Simulation summary

We ran PBEsol on NbO5Ta (space group I4mm) and found that its formation energy is -2.7 eV per atom.
We ran PBE on hcp rhenium and found that its density of states within about 0.2 eV of the Fermi level is 0.787 states/eV per atom.